Al3PSb2 in Imm2 | DFT-LDA | formation energy: -0.31 eV/atom
ZrAuAl in F-43m | DFT (PBEsol) | formation energy: -0.60 eV/atom
tetragonal FeGa₂Se₄ in I-42m | DFT (PBEsol) | formation energy: -0.40 eV/atom
TiRh2Zn in Fm-3m | DFT (PBEsol) | formation energy: -0.78 eV/atom
tetragonal Ga₂AsSb in P4/nmm | AM05 | formation energy: 0.01 eV/atom
rhombohedral BaScB₂O₆ in R-3 | DFT (r2SCAN) | formation energy: -2.92 eV/atom
tetragonal GdIr₂Ga₂ in I4/mmm | hybrid DFT (HSE06) | formation energy: -0.83 eV/atom
vacancy-ordered double perovskite Rb2SeBr6 in Fm-3m | DFT (PBEsol) | formation energy: -1.10 eV/atom
hexagonal Hf₄AlSiC₂ in P-6m2 | hybrid DFT (HSE06) (remark: doubtful: it includes the strain energy of another functional's geometry) | formation energy: -0.83 eV/atom
YAsTe in P4/nmm | DFT (PBEsol) | formation energy: -1.21 eV/atom
BaSr7Pb16 in Pm | PET-OMat-S (machine-learned potential) | formation energy: -0.39 eV/atom
orthorhombic HgCd₃Se₂Te₂ in Cmm2 | DFT (PBEsol) | formation energy: -0.38 eV/atom
InAgSeTe in R-3m | DFT-LDA (remark: doubtful: it includes the strain energy of another functional's geometry) | formation energy: -0.19 eV/atom
trigonal HfMoGaC in P-3m1 | PET-OMAD-S (machine-learned potential) | formation energy: -0.49 eV/atom
tetragonal CoCuAl in P4/nmm | optB88-vdW (remark: doubtful: it includes the strain energy of another functional's geometry) | formation energy: -0.23 eV/atom
tetragonal CdZn₃O₄ in P-4m2 | hybrid DFT (HSE06) | formation energy: -1.38 eV/atom